Calculated properties

Crystal; Symmetry; Functional; Calculated VBM–CBM gap [eV]; lab value
GeSi3; P-4m2, #115; G0W0 with spin-orbit coupling; 1.04; -
O11SnTa4; P6322, #182; HSE06; 3.34; -
CrO25Si11; P1, #1; HSE06; 4.50; -
Ce4GdRb7S12; P2/m, #10; HSE06; 1.13; -
Br2NbTe2; C2/m, #12; r²SCAN+D4; 0.37; -
In6Li6Mg6SeTe17; P1, #1; r²SCAN; 2.08; -
InS; I4/mcm; HSEsol; 0.46; InS (orthorhombic, Pnnm): band gap 2.07 eV (4.2 K)
K4Ta5W10N20; Amm2; r²SCAN+rVV10; 0.00; -